| Formula | Symmetry | Case | Theory | Remark | Result |
|---|---|---|---|---|---|
| 4H-SiC | P63mc | Cl on C's site next to Ti on Si's site, 4H polytype, charge 0, spin 1/2, on the quasi-cubic site of C and the quasi-cubic site of Si, about Cs symmetry, nucleus: Si with 3 C at 1.82 to 1.84 Å and 1 Cl at 2.24 Å, 3.84 Å from the atom with the most spin, mean of 2 alike | PBEsol on HSE06 geometries | the ground state is unsure; the isotropic part lacks core polarization | isotropic HFCC of ²⁹Si -21.6 MHz; axial spin-dipolar term b of the ²⁹Si A-tensor (A∥ = a_iso + 2b) -2.00 MHz |
| attack by H₂PO₄⁻(aq) on the SiON model cluster Si(NH₂)(OH)₂-OSiH₃ with rupture of the Si–O bond | - | 1 M etchant, 3 more waters treated explicitly, associative channel, distinct from the lowest-lying path found | ωB97M-V/C-PCM//B3LYP-D4 | this method missed its lab check | ΔG‡(25 °C, largest rise from reactants or any earlier minimum) 86.5 kJ mol⁻¹ |
| wurtzite AlN | P6₃mc, #186 | point defect Mo_Al, defect charge of +3 | HSE06 (partly with r2SCAN force constants) + T-matrix | not checked against measurements; the defect's scattering is probably a little low; a charged defect's resonance can depend on the cell's size; from a small supercell, whose images affect the defect strongly | lowest resonant phonon-scattering frequency, sharp or broad, from the scattering phase shifts 4.9 THz |
| gaseous GaCl3(AsH3) | - | name: (arsine)trichlorogallium | G0W0@ωB97X-D3(BJ)//ωB97X-D3(BJ) | not checked against measurements | binding energy of occupied level 2, counted from the highest, with levels of like energy grouped 11.6 eV; binding energy of occupied level 3, counted from the highest, with levels of like energy grouped 13.0 eV; binding energy of occupied level 4, counted from the highest, with levels of like energy grouped 13.1 eV; binding energy of occupied level 5, counted from the highest, with levels of like energy grouped 15.1 eV; binding energy of occupied level 6, counted from the highest, with levels of like energy grouped 15.9 eV; binding energy of occupied level 7, counted from the highest, with levels of like energy grouped 22.7 eV |
| α-cristobalite SiO2(101) with 4.9 single silanols per nm² | - | etch step (*O)3Si(OH) + HF(g) + H2O(g) → (*O)3SiF + H2O(g) + H2O(g) (HF replacing OH, with H2O as the proton's relay), 1.63 nm² cell | rev-vdW-DF2//r2SCAN+rVV10 | not checked against measurements | initial-state coadsorption energy E_coads for both molecules (negative values indicate binding) -1.37 eV; ΔE_rxn (separated reactants → separated products) -0.20 eV; energy of reaction at the most favorable site found, from isolated reactants to desorbed products -0.30 eV; final-state energy before desorption, relative to the separated reactants -1.35 eV; energy to desorb both gaseous products 1.15 eV |
| h-BN | P6₃/mmc, #194 | Be_B–Be_B center, at the measured lattice, charge 0, spin 1, about C1 symmetry, nucleus: B with 3 N at 1.44 to 1.46 Å, 3.97 Å from the atom with the most spin | PBEsol on HSE06 geometries | - | isotropic component of the boron-11 hyperfine interaction -5.98 MHz; axial part b of the boron-11 hyperfine tensor (where A∥ = a + 2b) 1.17 MHz; e²qQ/h for ¹¹B 3.47 MHz; N↑ − N↓ in the atom's Voronoi cell 0.002 electrons |
| A-La₂O₃ | - | N_O–N_O center, charge +2, spin 1, on the O site with 6 La at a mean 2.73 Å and the O site with 4 La at a mean 2.39 Å, about Cs symmetry, nucleus: N with 1 N at 1.26 Å and 3 La at 2.46 to 2.61 Å, part of the defect, 1.26 Å from the atom with the most spin | r2SCAN on HSE06 geometries | the sign means little, as η is near 1 | ¹⁴N nuclear quadrupole coupling constant -0.55 MHz |
| w-Zn₀.₆₇Mg₀.₃₃O:Be with Be at 4.17% of cation sites | - | zero stress, one Zn₃₀Mg₁₆Be₂O₄₈ SQS supercell, best unconstrained minimum-energy path found for switching 48 f.u. | GGA-PBEsol | not checked against measurements | ΔEsw (switching barrier) 50.2 meV per formula unit |
| fluorinated monoclinic HfO2(-111), with 18.3 F per nm² | - | C atom (bonded to 3 H and C; C-C 1.50 Å) of intact adsorbed Si(OEt)4, coverage 0.76 per nm² | HSE06 ΔSCF on r2SCAN+rVV10 geometries | its lab check passed, but had no case like this; the surface is metastable, as it has a lower form; a bond of the surface opens | EB(C 1s) (adsorbate-free surface E_vac = 0, calibrated to one experimental line) 291.12 eV |
| rutile SnO2 | P4_2/mnm | rhenium incorporated on the tin sublattice, charge +2, spin 1/2, about D2h symmetry, nucleus: Sn with 6 O at 2.04 to 2.17 Å, 3.76 Å from the atom with the most spin, mean of 4 alike | DD-PBE0 on HSE06 geometries | - | N↑ − N↓ in the atom's Voronoi cell 0.003 electrons |
| zinc-blende Si₀.₅Ge₀.₅ | F-43m, #216 | C_Si–Hᵢ center, alloy with ordered site occupancy, spin-only moment 1 μ_B at charge state 0, 0 μ_B at charge state -1, higher-energy metastable configuration at charge state -1 | DD-r2SCAN | the same atoms are lower as another defect; from an extrapolated curve; such barriers missed their lab check, and real ones can be far lower | height of the crossing point above the initial-state minimum in the configuration coordinate diagram, hole capture at q = -1 0.47 eV |
| the gas-phase dissociation Hf(SiH3)(NMe2)3⁺ → Hf(NMe2)3 + SiH3⁺ | - | - | ωB97M-V//ωB97X-D3(BJ) | not checked against measurements | D(0 K) 3.64 eV |
| aqueous conversion of [MoO(C6H4O2)(C6H5O2)2] (distorted octahedral, singlet, ligand bound by 4 phenolic O and 1 phenolic OH, protonated at coordinated phenolic O and phenolic O) to [MoO(C6H4O2)(C6H5O2)(C6H6O2)(OH)] (octahedral, singlet, ligand bound by 3 phenolic O and 1 phenolic OH, protonated at coordinated phenolic O and phenolic O ×2) | - | balanced by liquid water; ligand, in any protonation state: catecholate | r2SCAN-D4/SMD//B3LYP-D4 with no outer waters | not checked against measurements | standard Gibbs free energy change at 25 °C 30.3 kJ mol⁻¹ |
| the reaction Mo(PF3)6* → Mo(PF3)5* + PF3* on Si-terminated tetragonal MoSi2(112) precovered with 1.8 PF3 per nm² | - | 1.65 nm² cell | optB88-vdW//rev-vdW-DF2 | the same calculation in rev-vdW-DF2 missed its lab check on clean surfaces' barriers; the layer rearranges into a lower form than its reference; counts from the reactant's rearranged layer | reaction barrier measured from the adsorbed reactant 1.13 eV |
| O vacancy in amorphous In–W–O with a cation ratio In:W of 14:1 | - | - | HSE | a learned potential made the glass; not checked against measurements; the RPA puts such levels lower in energy; single trapped electrons weren't searched, and may be lower in hybrids; some of its traps are shallow in r2SCAN, and may ionise in a larger cell; leaves out sites that trap nothing; at some sites another trap is over 1 eV lower | standard deviation over sites of the Fermi level at which charge states +2 and 0 have equal formation energy 0.57 eV; site-to-site standard deviation of the +2/0 thermodynamic transition level, allowing any energy-lowering hop in each charge state 0.49 eV; site-to-site spread (SD) of the +2/0 CTL, both charge states held at one site 0.29 eV |
| amorphous Si3N4 with 4.3 F and 4.3 NH per nm² | - | etch step (*N)SiF3 + H(g) → *N• + SiHF3(g) (H• breaking the last Si-N back bond, from the Si side; once the site has reacted with 2 HF), at a site with one Si that starts bonded to F at 1.57, F at 1.58, F at 1.58 and N at 1.67 Å, whose 1.67 Å bond breaks, 1.16 nm² cell | r2SCAN+rVV10 | this method missed its lab check on barriers; any barrier to the etchant's arrival is left out; its edge-sharing tetrahedra may be unusually reactive; no saddle was found; one patch of a glass that a learned potential made; one site of one small amorphous model; semilocal DFT tends to lower or remove radicals' barriers; the surface is metastable, as it has a lower form | reaction barrier measured from the adsorbed initial state 1.19 eV; overall activation energy (maximum energy rise from any state to any later state, desorption included) 1.19 eV |
| reaction Hf(cyclo[C(CH2)CHCHCHCH])(MeCp)* → Hf(MeCp)* + cyclo[C(CH2)CHCHCHCH]* on Si-terminated HfSi(210) (axes b < c < a) | - | - | harmonic transition-state theory on RPBE//rev-vdW-DF2 | an adsorbate's ring lies on the surface, and has nearly left its metal | log10 kf(200 °C) in s⁻¹ 6.7; log10 kf(300 °C) in s⁻¹ 7.9; log10 kf(400 °C) in s⁻¹ 8.8 |
| W | Im-3m, #229 | randomly placed Mo atoms on W sites, N_defects/N_sites = 12.0/100 | LDA on PBEsol geometries | - | electronic density of states at the Fermi energy, N(EF) 0.48 states/(eV atom) |
| adsorbate-free InN(11-20) | - | reaction H2O(g) → OH* + H* (dissociative adsorption; OH goes to the In atom and H to the N atom) at two bonded surface atoms (bare In and bare N), 1.40 nm² slab cell | RPBE//r2SCAN+rVV10 | not checked against measurements | adsorption energy before reaction, E(adsorbed) − E(separated) -0.82 eV; energy of reaction, from isolated reactants to product -1.07 eV |
| amorphous In-Ga-Zn oxide (In:Ga:Zn = 3:2:1) | - | 24 Ga atoms, defect-free, quenched sample 7 | r2SCAN with semicore states | such values missed their lab check; a learned potential made the glass | overall mean magnitude of the ⁷¹Ga NMR quadrupolar coupling C_Q 17.5 MHz; magnitude of the ⁷¹Ga quadrupole coupling constant C_Q averaged over the 14 atoms with 4 O nearest neighbors 18.1 MHz; magnitude of the ⁷¹Ga quadrupole coupling constant C_Q averaged over the 10 atoms with 5 O nearest neighbors 16.6 MHz |
| amorphous In-Ga oxide (In:Ga = 1:5) | - | Ga atom (bonded to 4 O; 3.78 Å from the defect) at interstitial H (charge -1; as a hydroxyl; nearest metals Ga at 2.4 Å, Ga at 2.5 Å, Ga at 2.5 Å, Ga at 2.7 Å and Ga at 2.8 Å) | r²SCAN | not checked against measurements; a learned potential made the glass; metals trap two of the electrons, and in HSE06 such forms are almost never as stable as charge +1; without the cell's charged background, about 0.2 eV higher per unit of positive charge; with the core hole its sign may differ | Ga 1s XPS binding energy shift (initial-state approximation) referenced to the mean of all Ga sites in the defect-free film 0.50 eV; initial-state Ga 1s core-level binding energy shift relative to the same atom in the defect-free structure 0.02 eV |
| ordered Hf₀.₅Zr₀.₅O₂ | Pc, #7 | La_Hf–La_Zr center, polar orthorhombic phase, Hf and Zr in alternate (001) planes, charge -1, spin 1/2, about C1 symmetry, nucleus: Zr with 7 O at 2.03 to 2.26 Å, 2.26 Å from the atom with the most spin | PBEsol on HSE06 geometries | this charge is never the stable one; the defect's images may have set the spin's place; the isotropic part is numerically unsure by about 3 MHz; the isotropic part lacks core polarization | a_iso(⁹¹Zr) 3.55 MHz |
| diamond cubic Si | Fd-3m | Bi on Si's site next to interstitial Si, net spin 1 μB at charge +2 and 0 μB at charge +1, in a metastable form at charge +2 | DD-r2SCAN | one charge is never the lowest (negative U); the pair isn't bound at some charges | ΔQ in the one-dimensional configuration coordinate diagram (+2/+1) 7.64 amu^½ Å; ΔR_max between charge states +2 and +1 1.17 angstrom |
| amorphous 1:2:1 indium-gallium-zinc oxide | - | In atom (bonded to 4 O; to 6 O without the defect; 3.82 Å from the defect) at an O vacancy holding one H (charge -1; as H on metal; the missing O was bonded to 1 In and 2 Ga; nearest metals Ga at 1.9 Å, Ga at 1.9 Å, Zn at 3.0 Å, Ga at 3.1 Å and Ga at 3.2 Å) | r²SCAN | such values missed their lab check, which had only other elements; a learned potential made the glass; it may ionize in a larger cell; metals trap two of the electrons, and in HSE06 such forms are almost never as stable as charge +1; includes a lasting rearrangement of the glass | ¹¹⁵In quadrupolar coupling constant C_Q 231 MHz; quadrupolar asymmetry 0.30 |
| Ge self-diffusion along the Σ9 (221)[1-10] symmetric tilt grain boundary in diamond-cubic Ge | - | charge state of the defect: 0 | r²SCAN | not checked against measurements | energy of formation of a Ge vacancy 2.90 eV; Ge self-interstitial formation energy 2.83 eV |
| NbSi₂ | P6₂22, #180 | neutral point defect V_Si, referenced to elemental Si | RPBE on rescaled r2SCAN geometries | not checked against measurements | formation energy E_f 2.31 eV |
| Ga-Zn-O in the amorphous phase (Ga:Zn at. ratio 1:2) | - | Zn atom (neighbours O at 1.91, 1.97, 1.98 and 2.04 Å; nearest metal Zn at 2.77 Å; 3.56 Å from the defect) at interstitial H (charge +1; as a hydroxyl; nearest metals Ga at 2.5 Å, Zn at 2.6 Å, Zn at 2.7 Å, Ga at 2.8 Å and Zn at 3.0 Å) | r²SCAN | not checked against measurements; a learned potential made the glass; includes a lasting rearrangement of the glass; without the cell's charged background, about 0.2 eV higher per unit of positive charge; with the core hole its sign may differ | Zn 1s XPS binding energy shift (initial-state approximation) referenced to the mean of all Zn sites in the defect-free film -0.29 eV; initial-state Zn 1s core-level binding energy shift relative to the same atom in the defect-free structure 0.41 eV |
| hydrogen interstitial (H_i) in the vicinity of the Al₂O₃–4H-SiC(0001) interface | - | 2.5 Å into the 4H-SiC from interface 2, the C face, (000-1), of 4H-SiC against Al2O3, bonded to 1 C + 1 Si at charge +1, bonded to 1 C at charge -1 | HSE | one site in one model | net magnetic moment (spin only) in charge state 0 1 μ_B; nearest-neighbour distance of the H atom (H–C), q = 0 1.085 angstrom; partial charge of the hydrogen atom from intrinsic atomic orbitals, charge state 0 0.14 e; Hirshfeld spin on the main spin-bearing atom, Si, q = 0 0.37 μ_B |
| transition state 1 of HF₂⁻ cleaving the Si-C bond between Si(OH)₃ and CH₃ in an organosilicate low-k dielectric cluster model, in water | - | 6 further explicit waters, etchant at 1 mol/L, associative path; at this point: Si-F forms | ωB97M-V/SMD//B3LYP-D4 | - | Si(central)–C(leaving) Wiberg index 0.79; IAO charge on the central Si atom 1.83 e; IAO charge on the leaving C -0.93 e; Wiberg bond order of the Si–F bond being formed 0.17 |
| gas-phase dissociative ionization e⁻ + ZnMe2(SMe2) → ZnMe(SMe2) + CH3⁺ + 2 e⁻ | - | - | CCSD(T)//ωB97X-D3(BJ) | not checked against measurements | 0 K thermochemical threshold energy 13.04 eV |
| Os | P6₃/mmc, #194 | free-standing 1.08 nm thick (0001) film, 5 atomic layers thick, top surface covered by an ordered chlorine overlayer at 7.7 atoms nm⁻², T = 300 K, current ∥ [11-20] | RPBE on rescaled r2SCAN geometries | not checked against measurements; the adsorbed atoms are so close that they probably repel and overlap | width-normalized ballistic conductance 15.2 G₀/nm; conductance per unit cross-section in the ballistic limit 1.08 ×10¹⁵ S/m²; area-normalized ballistic conductance relative to bulk 0.926; conductivity relative to bulk at the same constant relaxation time 0.640; ballistic conductance relative to the clean film along the same crystal direction 0.695 |
| bare Ru(0001) | - | band of the C-H stretch of CH3 bonded to Si (the higher in wavenumber of 2 such; one mode per cell) at the reacting site after the step SiMe3* → SiMe2* + Me* (earlier: SiMe3(NMe2) dissociates at its bond to NMe2), 1.0 nm² cell | r2SCAN+rVV10 | not checked against measurements; the product may have lower forms | surface-normal component of the infrared intensity per cell 5.2 km/mol |